First-principles data

- monoclinic hafnium(IV) oxide (space group #14), B_i center, spin-polarized, total moment 1 μB at charge state -2 and 0 μB at charge state -3, not the lowest-energy structure but a metastable one at charge state -2: r2SCAN (remark: one charge is never the lowest (negative U); this method missed its lab check) (-2/-3) triple acceptor level above the valence band 3.75 eV, (-2/-3) triple acceptor level below the conduction band 0.84 eV
- C (space group Fd-3m), Cu on C's site, net spin 2 μB at charge +1 and 3 μB at charge 0: HSE06 (remark: the spin is unsure) (+1/0) donor level above the valence band 0.83 eV, (+1/0) donor level below the conduction band 4.46 eV
- platinum atom replacing sulfur in a free-standing 2H-MoS2 monolayer: rev-vdW-DF2 (remark: such values missed their lab check) (0/-1) acceptor level above the valence band 1.90 eV, (0/-1) acceptor level below the conduction band -0.17 eV, Fermi-level position of the 0/-1 charge-state transition, with the vacuum level as zero -4.26 eV
- bixbyite diindium trioxide (space group #206), S_O center: r²SCAN with HSE06 band edges (remark: the host's gap may be too narrow) (+2/0) transition level above the valence band 1.49 eV, (+2/0) transition level below the conduction band 1.11 eV
- beta-trisilicon tetranitride (space group #176), nearest-neighbor Vac_Si–Vac_N pair, at the N site with 3 Si neighbors (average distance 1.73 Å), spin moment 1 μB in the -2 charge state and 0 μB in the -3 charge state: DD-r²SCAN (remark: one charge is never the lowest (negative U)) (-2/-3) triple acceptor level above the valence band 3.03 eV, (-2/-3) triple acceptor level below the conduction band 3.92 eV
- O substitutional at the Cl site of freestanding single-layer BiOCl: r²SCAN+rVV10 (remark: the same atoms are lower as another defect; such values missed their lab check) (+2/+1) double donor level above the valence band 0.07 eV, (+2/+1) double donor level below the conduction band 3.13 eV, Fermi-level position of the +2/+1 charge-state transition, with the vacuum level as zero -7.64 eV, (+1/0) donor level above the valence band 0.24 eV, (+1/0) donor level below the conduction band 2.96 eV, Fermi-level position of the +1/0 charge-state transition, with the vacuum level as zero -7.47 eV
- YAl3N4 (space group Cm), interstitial Ru, an ordered alloy: r²SCAN with HSE06 band edges (remark: a lower state may be missing; less sure for a partly filled d or f shell; the host's gap may be too narrow; the guest may have taken a host atom's site) (+2/0) transition level above the valence band 2.33 eV, (+2/0) transition level below the conduction band 1.38 eV
- HfZrO4 (space group Pc), Ta on Hf's site, an ordered alloy, in its lowest form at each charge: HSE06 (remark: not checked against measurements) (+1/0) donor level above the valence band 4.67 eV, shift per unit pressure of the (+1/0) defect level measured from the valence band edge, E_T − E_V 11 meV/GPa, pressure dependence of the (+1/0) level depth below E_C, d(E_C − E_T)/dP 0 meV/GPa
- PbZrO3 (space group Pbam), Mg on Pb's site, on the 4g site with 4 O neighbours at a mean 2.50 Å: r²SCAN with HSE06 band edges (remark: the carriers may be the host's own; may be too deep; the host's gap is unsure; the carriers probably lie mostly on the host's atoms) (0/-2) transition level above the valence band 3.54 eV, (0/-2) transition level below the conduction band 0.31 eV
- extra Ru atom in H-free amorphous silicon oxycarbide with 9% C, lowest-energy site per supercell, averaged over supercells: PBEsol on r²SCAN geometries (remark: not checked against measurements; the glass is a bond-switching model) (0/-1) acceptor level above the valence band 3.35 eV
- ferroelectric orthorhombic zirconium(IV) oxide, Ar_i center: r²SCAN with HSE06 band edges (remark: the carriers may be the host's own; a lower state may be missing; a charge may not be stable; the host's gap may be too narrow; the carriers probably lie mostly on the host's atoms; the guest may have taken a host atom's site) (+3/+2) triple donor level above the valence band 0.60 eV, (+3/+2) triple donor level below the conduction band 4.90 eV
- anosovite-type tritantalum pentanitride, Mo_Ta center, Wyckoff position 8f, coordinated by 6 N at 2.09 Å on average: r²SCAN with HSE06 band edges (remark: less sure for a partly filled d or f shell; a charge may not be stable) (+1/0) donor level above the valence band 1.77 eV, (+1/0) donor level below the conduction band 0.50 eV, (0/-1) acceptor level above the valence band 1.99 eV, (0/-1) acceptor level below the conduction band 0.28 eV
- rhombohedral Sb2Te3 (space group R-3m), interstitial N: HSE06 (remark: an unsure finite-size correction; a lower state may be missing; spin-orbit coupling matters here, and is left out; a charge may not be stable; this method missed its lab check) (-1/-3) transition level above the valence band 0.27 eV, (-1/-3) transition level below the conduction band 0.16 eV
- complex of Cr_W and a nearby H adatom in unsupported monolayer 2H-WS2: rev-vdW-DF2 (remark: such values missed their lab check) (+1/0) donor level above the valence band 0.39 eV, (+1/0) donor level below the conduction band 1.47 eV, Fermi-level position of the +1/0 charge-state transition, with the vacuum level as zero -5.54 eV, (0/-1) acceptor level above the valence band 1.83 eV, (0/-1) acceptor level below the conduction band 0.03 eV, Fermi-level position of the 0/-1 charge-state transition, with the vacuum level as zero -4.09 eV
- t-tellurium, Cr_i center: r²SCAN+rVV10 with HSE06 band edges (remark: an unsure finite-size correction; a lower state may be missing; spin-orbit coupling matters here, and is left out; less sure for a partly filled d or f shell; this method missed its lab check) (+1/0) donor level above the valence band 0.58 eV, (+1/0) donor level below the conduction band 0.03 eV
- wurtzite gallium mononitride, Ru_Ga center, overall spin moment 0 μB when the defect charge is +1, 1 μB when it is 0: r2SCAN (remark: this method missed its lab check) (+1/0) donor level above the valence band 1.98 eV, (+1/0) donor level below the conduction band 0.38 eV
- an adatom of H on free-standing monolayer PdS2 (pentagonal): HSE06 (remark: such values missed their lab check) (+1/0) donor level above the valence band 0.93 eV, (+1/0) donor level below the conduction band 1.26 eV, Fermi-level position of the +1/0 charge-state transition, with the vacuum level as zero -5.27 eV, (0/-1) acceptor level above the valence band 1.47 eV, (0/-1) acceptor level below the conduction band 0.72 eV, Fermi-level position of the 0/-1 charge-state transition, with the vacuum level as zero -4.73 eV
- hexagonal boron nitride, Cl_N center: DD-RSH-CAM (0/-2) transition level above the valence band 5.80 eV, (0/-2) transition level below the conduction band 0.93 eV
- V_Se+V_Se pair on adjacent sites of one surface sublayer in unsupported monolayer 1T-HfSe2: r²SCAN+rVV10 (remark: a shallow level, mostly set by the cell's size; depends on the cell's size; such values missed their lab check) (+1/0) donor level above the valence band 0.76 eV, (+1/0) donor level below the conduction band 0.20 eV, Fermi-level position of the +1/0 charge-state transition, with the vacuum level as zero -5.14 eV
- zinc-blende Si0.5Ge0.5, nearest-neighbor Vac_Si–B_Ge pair, ordered compound, not a random alloy, M_tot(q = -1) = 2 μB, M_tot(q = -2) = 1 μB: r2SCAN (remark: the spin is unsure; the pair isn't bound at some charges; this method missed its lab check) (-1/-2) double acceptor level above the valence band 0.65 eV, (-1/-2) double acceptor level below the conduction band 0.12 eV
- ordered Ge0.25Si0.75 (space group #115), Cu_Ge center, chemically ordered alloy: r²SCAN with HSE06 band edges (remark: less sure for a partly filled d or f shell; this method missed its lab check) (0/-1) acceptor level above the valence band 0.47 eV, (0/-1) acceptor level below the conduction band 0.45 eV
- N on O's site in amorphous In-Ga-Zn oxide (In:Ga:Zn = 1:1:4), at an O site originally bonded to Ga at 1.82 Å, Zn at 1.90 Å, Zn at 1.94 Å: HSE06 (remark: a learned potential made the glass; not checked against measurements, and a related check on crystals missed; one site in one model) (+1/-1) transition level above the valence band 1.67 eV
- Se-site P in free-standing 1T-ZrSe2 single layer: dielectric-dependent range-separated hybrid r²SCAN (remark: depends on the cell's size; one charge is never the lowest in HSE06 (negative U); such values missed their lab check) (+1/0) donor level above the valence band 0.47 eV, (+1/0) donor level below the conduction band 1.35 eV, Fermi-level position of the +1/0 charge-state transition, with the vacuum level as zero -6.02 eV
- zinc-blende carborundum, Nb_C center: G0W0 from r²SCAN + r²SCAN relaxation energies (remark: less sure for a partly filled d or f shell; an unsure finite-size correction; a charge may not be stable; not converged with the cell's size; not checked against measurements) (+3/+2) triple donor level above the valence band 0.62 eV
- rhombohedral barium metatitanate (space group #160), As_O center: r²SCAN with HSE06 band edges (remark: an unsure finite-size correction; the host's gap is unsure; this method missed its lab check) (+5/+3) transition level above the valence band 1.59 eV, (+5/+3) transition level below the conduction band 2.36 eV
- CuAu-ordered Ga0.5Al0.5As (space group #115), Si_Ga center, chemically ordered alloy: r²SCAN with HSE06 band edges + a hydrogenic model with r²SCAN's band mass (remark: this method missed its lab check) (+1/0) donor level above the valence band 1.83 eV, (+1/0) donor level below the conduction band 0.02 eV
- extra Zn atom in OSG (SiCOH) with a CH3:Si ratio of 1:3, lowest-energy site per supercell, averaged over supercells: DD-PBE0 on r²SCAN geometries (remark: not checked against measurements; the glass is a bond-switching model) (+2/+1) double donor level above the valence band 4.63 eV, (+1/0) donor level above the valence band 4.67 eV
- C-type yttrium sesquioxide, P_i center: G0W0 from r²SCAN + r²SCAN relaxation energies (remark: a lower state may be missing; an unsure finite-size correction; the host's gap may be too narrow; not converged with the cell's size; not checked against measurements) (+3/+1) transition level above the valence band 3.54 eV
- Cl on As's site in free-standing monolayer arsenene (buckled honeycomb): HSE06 (remark: the same atoms are lower as another defect; such values missed their lab check) (0/-1) acceptor level above the valence band 1.82 eV, (0/-1) acceptor level below the conduction band 0.45 eV, Fermi-level position of the 0/-1 charge-state transition, with the vacuum level as zero -4.03 eV
- quartz (silicon(IV) oxide) (space group #154), B_Si center: r²SCAN with HSE06 band edges + a polaron self-interaction correction (remark: the host's gap may be too narrow; this method missed its lab check) (0/-1) acceptor level above the valence band 2.91 eV, (0/-1) acceptor level below the conduction band 4.88 eV
- Pt-site Re in free-standing 1T-PtSe2 single layer: HSE06 (remark: such values missed their lab check) (+1/0) donor level above the valence band -0.02 eV, (+1/0) donor level below the conduction band 2.00 eV, Fermi-level position of the +1/0 charge-state transition, with the vacuum level as zero -6.16 eV
- zinc-blende aluminium arsenide, nearest-neighbor H_i–Vac_As pair, most favourable atomic arrangement for each defect charge: HSE06 (remark: not checked against measurements) (+2/0) transition level above the valence band 0.88 eV, shift per unit pressure of the (+2/0) defect level measured from the valence band edge, E_T − E_V -81 meV/GPa, pressure dependence of the (+2/0) level depth below E_C, d(E_C − E_T)/dP 60 meV/GPa